Calculated properties

the gas-phase reaction Cu(NH2) → Cu + NH2 by CCSD(T)//PBE0-D3(BJ) (remark: not checked against measurements; the program warned about an electronic state) -> bond dissociation enthalpy, ΔH_298 262.1 kJ mol⁻¹
gas-phase reaction AlCl2(O2CH) → AlCl2 + O2CH by CCSD(T)//PBE0-D3(BJ) (remark: not checked against measurements; a large T1 diagnostic; the program warned about an electronic state) -> bond dissociation enthalpy, ΔH_298 578.3 kJ mol⁻¹